Simulation summary

amorphous silicon calcium phosphorus oxide (Si$_{0.68}$Ca$_{0.16}$P$_{0.16}$O$_{1.92}$)
functional: r2SCAN+rVV10
remark: a learned potential made the glass
density ρ: 2.359 g cm⁻³
modulus of elasticity in tension: 56.3 GPa
mean cationic coordination number ⟨CN⟩: 4.30
mean nearest-neighbour bond distance: 1.766 Å
formation energy per atom (E$_{form}$): -2.92 eV atom⁻¹

amorphous La50Nb50 oxide
functional: r2SCAN with HSE06's shift
remark: a learned potential made the glass
computed optical band gap E$_g$ from the Tauc plot: 4.60 eV
n at 633 nm: 2.098

amorphous In73Sn16Ga11 oxide
functional: r2SCAN with HSE06's shift
remark: a learned potential made the glass
n at 633 nm: 2.125

amorphous hafnium titanium lanthanum oxide (Hf$_{0.44}$Ti$_{0.37}$La$_{0.19}$O$_{1.905}$)
functional: r2SCAN with HSE06's shift
remark: a learned potential made the glass
computed optical band gap E$_g$ from the Tauc plot: 4.42 eV
n at 633 nm: 2.140

a-HfYSiON (26.9 at.% Hf, 5.5 at.% Y, 4 at.% Si, 50.9 at.% O and 12.7 at.% N)
functional: r2SCAN+rVV10
remark: a learned potential made the glass
density ρ: 8.339 g cm⁻³
modulus of elasticity in tension: 142 GPa
mean cationic coordination number ⟨CN⟩: 5.92
mean nearest-neighbour bond distance: 2.117 Å
formation energy per atom (E$_{form}$): -3.24 eV atom⁻¹

a-Ge-Se-Te-As (24 at.% Se, 24 at.% Te and 8 at.% As, balance Ge)
functional: r2SCAN+rVV10
remark: a learned potential made the glass
density ρ: 5.068 g cm⁻³
modulus of elasticity in tension: 29.1 GPa
average number of nearest neighbors per atom: 2.96
mean nearest-neighbour bond distance: 2.559 Å
formation energy per atom (E$_{form}$): -0.0237 eV atom⁻¹

a-SiAlON (23.9 at.% Si, 15.3 at.% Al, 40.7 at.% O and 20.1 at.% N)
functional: DFT-r2SCAN
remark: a learned potential made the glass
zero-frequency dielectric constant: 7.57

amorphous As47S28Se25
functional: r2SCAN with HSE06's shift
remark: a learned potential made the glass; this method failed a lab check: Tauc gap, between like materials
computed optical band gap E$_g$ from the Tauc plot: 1.64 eV

amorphous niobium lanthanum hafnium oxide (Nb$_{0.46}$La$_{0.35}$Hf$_{0.19}$O$_{2.055}$)
functional: DFT-r2SCAN
remark: a learned potential made the glass
zero-frequency dielectric constant: 23.4

a-IGZO (Ga:Zn:In = 37:33:30)
functional: r2SCAN with HSE06's shift
remark: a learned potential made the glass
n at 633 nm: 2.011

a-Se-Sb-As (27 at.% Sb and 7 at.% As, balance Se)
functional: r2SCAN+rVV10
remark: a learned potential made the glass
density ρ: 4.984 g cm⁻³
modulus of elasticity in tension: 19.3 GPa
mean nearest-neighbour bond distance: 2.576 Å
formation energy per atom (E$_{form}$): -0.109 eV atom⁻¹

amorphous aluminum hafnium titanium germanium oxide (Al$_{0.39}$Hf$_{0.27}$Ti$_{0.26}$Ge$_{0.08}$O$_{1.805}$)
functional: DFT-r2SCAN
remark: a learned potential made the glass
zero-frequency dielectric constant: 14.8

a-HfLaON (30.8 at.% Hf, 5.4 at.% La, 51.6 at.% O and 12.1 at.% N)
functional: r2SCAN with HSE06's shift
remark: a learned potential made the glass
computed optical band gap E$_g$ from the Tauc plot: 4.04 eV
n at 633 nm: 2.209

a-SiBON (31.9 at.% Si, 5.2 at.% B, 45.3 at.% O and 17.6 at.% N)
functional: r2SCAN with HSE06's shift
remark: a learned potential made the glass
computed optical band gap E$_g$ from the Tauc plot: 5.59 eV
n at 633 nm: 1.613

a-Se-Ge (24 at.% Ge, balance Se)
functional: r2SCAN with HSE06's shift
remark: a learned potential made the glass; this method failed a lab check: Tauc gap, between like materials
computed optical band gap E$_g$ from the Tauc plot: 1.88 eV

amorphous zirconium aluminum hafnium barium oxide (Zr$_{0.35}$Al$_{0.34}$Hf$_{0.2}$Ba$_{0.11}$O$_{1.72}$)
functional: r2SCAN+rVV10
remark: a learned potential made the glass
density ρ: 5.621 g cm⁻³
modulus of elasticity in tension: 124 GPa
mean cationic coordination number ⟨CN⟩: 5.85
mean nearest-neighbour bond distance: 2.141 Å
formation energy per atom (E$_{form}$): -3.50 eV atom⁻¹

amorphous hafnium barium aluminum oxide (Hf$_{0.53}$Ba$_{0.35}$Al$_{0.12}$O$_{1.59}$)
functional: r2SCAN with HSE06's shift
remark: a learned potential made the glass
computed optical band gap E$_g$ from the Tauc plot: 5.38 eV
n at 633 nm: 1.907

amorphous hafnium strontium oxide (Hf$_{0.58}$Sr$_{0.42}$O$_{1.58}$)
functional: r2SCAN with HSE06's shift
remark: a learned potential made the glass
computed optical band gap E$_g$ from the Tauc plot: 5.43 eV
n at 633 nm: 1.925

a-IGZO (In:Ga:Zn = 57:32:11)
functional: r2SCAN+rVV10
remark: a learned potential made the glass
density ρ: 6.226 g cm⁻³
modulus of elasticity in tension: 103 GPa
mean cationic coordination number ⟨CN⟩: 5.05
mean nearest-neighbour bond distance: 2.061 Å
formation energy per atom (E$_{form}$): -1.83 eV atom⁻¹

amorphous Fe-B-Zr alloy (13 at.% B and 11 at.% Zr, balance Fe)
functional: DFT-r2SCAN
remark: a learned potential made the glass
density ρ: 7.303 g cm⁻³
average number of nearest neighbors per atom: 12.2
mean nearest-neighbour bond distance: 2.585 Å
formation energy per atom (E$_{form}$): 0.0288 eV atom⁻¹

amorphous silicon germanium phosphorus oxide (Si$_{0.64}$Ge$_{0.31}$P$_{0.05}$O$_{2.025}$)
functional: r2SCAN with HSE06's shift
remark: a learned potential made the glass
computed optical band gap E$_g$ from the Tauc plot: 5.78 eV
n at 633 nm: 1.527

amorphous germanium hafnium titanium bismuth oxide (Ge$_{0.6}$Hf$_{0.25}$Ti$_{0.09}$Bi$_{0.06}$O$_{1.97}$)
functional: DFT-r2SCAN
remark: a learned potential made the glass
zero-frequency dielectric constant: 11.2

a-AlSiON (28.9 at.% Al, 12.4 at.% Si, 39.9 at.% O and 18.8 at.% N)
functional: r2SCAN+rVV10
remark: a learned potential made the glass
density ρ: 3.077 g cm⁻³
modulus of elasticity in tension: 175 GPa
mean cationic coordination number ⟨CN⟩: 4.27
mean nearest-neighbour bond distance: 1.795 Å
formation energy per atom (E$_{form}$): -2.47 eV atom⁻¹

amorphous As28In12Se60
functional: r2SCAN+rVV10
remark: a learned potential made the glass
density ρ: 4.802 g cm⁻³
modulus of elasticity in tension: 20.1 GPa
average number of nearest neighbors per atom: 2.81
mean nearest-neighbour bond distance: 2.537 Å
formation energy per atom (E$_{form}$): -0.190 eV atom⁻¹